First-principles data

| crystal | space group | system | functional | remark | result |
|---|---|---|---|---|---|
| In5Ga2As2Sb5 | R3m | - | GGA-PBEsol | doubtful: it relaxed to a cell whose proportions differ from the given one's by over 8% | DOS within ~0.4 eV of E<sub>F</sub> 0.067 states/eV per atom |
| MgFe6P4 | P-6m2 | O substituting for P (6-fold site), 1 in 12 | MS2 | doubtful: the cells may be in different spin or electronic states, so their differences needn't come from the stated change | DOS within ~0.4 eV of E<sub>F</sub> 0.456 states/eV per atom; net spin magnetisation per cell 15.8 μB; largest on-site spin moment 2.435 μB |
| Pt4In7Fe | Fd-3m | far pair | GGA-PBEsol | - | DOS within ~0.4 eV of E<sub>F</sub> 0.500 states/eV per atom; net spin magnetisation per cell 5.711 μB; largest on-site spin moment 3.094 μB |
| Pt<sub>4</sub>Zr<sub>2</sub>S<sub>6</sub>AsSe<sub>5</sub> | No. 8 | far pair | GFN1-xTB (tight binding) | - | DOS within ~0.4 eV of E<sub>F</sub> 0.374 states/eV per atom |
| Zr4GaSnC2 | P-6m2 | neutral Zr-on-Ga antisite, 32-atom cell | LDA | - | DOS within ~0.4 eV of E<sub>F</sub> 0.426 states/eV per atom |
| TiSi<sub>2</sub> | No. 153 | substitutional Ir on the Ti site (IrTi), 1 in 9 | GGA-PBEsol | - | DOS within ~0.4 eV of E<sub>F</sub> 0.364 states/eV per atom |
| Sn<sub>4</sub>Ir<sub>4</sub>ZrHf<sub>3</sub> | No. 6 | - | GGA-PBEsol | - | DOS within ~0.4 eV of E<sub>F</sub> 0.479 states/eV per atom; energy relative to the composition-weighted average of HfIrSn and ZrIrSn in their Pnma forms 0.046 meV atom⁻¹ |
| Pt<sub>4</sub>LaCa | No. 216 | - | OFR2 | - | DOS within ~0.4 eV of E<sub>F</sub> 0.587 states/eV per atom |
| MgLa2Ni3Sb4 | P-4m2 | neutral Sb vacancy (site 1 of 3), 30-atom cell | MS-B86bl | - | DOS within ~0.4 eV of E<sub>F</sub> 0.404 states/eV per atom |
| AlCu<sub>4</sub>Au<sub>5</sub> | No. 123 | - | r²SCAN | - | DOS within ~0.4 eV of E<sub>F</sub> 0.276 states/eV per atom |
| ordered NbAs<sub>0.25</sub>P<sub>0.75</sub> | No. 8 | substitutional Sb on the As site (SbAs) (site 1 of 2), 1 in 4 | r²SCAN | doubtful: the average over energy may be far from the value at the Fermi level itself, and can even change the other way | DOS within ~0.4 eV of E<sub>F</sub> 0.259 states/eV per atom |
| CrV<sub>5</sub> | No. 65 | neutral antisite vanadium on the Cr sublattice, 24-atom cell | LDA | - | DOS within ~0.4 eV of E<sub>F</sub> 1.448 states/eV per atom |